DFT results

r2SCAN on PBEsol geometries predicts that randomly placed Ar atoms on Mo sites in Mo (Im-3m) (3.0 per 100 lattice sites) has a rough share of the projected density of states at the Fermi level (on Mo) of 99 % and a rough share of the projected density of states at the Fermi level (on Ar) of 1 %.
r2SCAN on PBEsol geometries predicts that argon atoms randomly occupying copper lattice sites in copper (Fm-3m) (5.8 per 100 lattice sites) (remark: the lattice partly rebuilt itself on relaxing; a cell changed shape, which a film might not allow) has a rough share of the projected density of states at the Fermi level (on Cu) of 99 % and a rough share of the projected density of states at the Fermi level (on Ar) of 1 %.